Compound	Space group	Method	Remark	Result
O5 Sr3 Ti1	C2	the RPA on formation and cohesion (on PBEsol's orbitals)	from hcp Ti	formation energy in the random phase approximation -3.18 eV per atom
Fe1 I1 Se1	Pmn2₁	r2SCAN+rVV10	-	maximum atomic magnetic moment μ_max 3.47 μ_B; magnetization 0.00 T; magnetic energy difference ΔE = E_other − EFM (lowest-energy other order) -355.2 meV per magnetic atom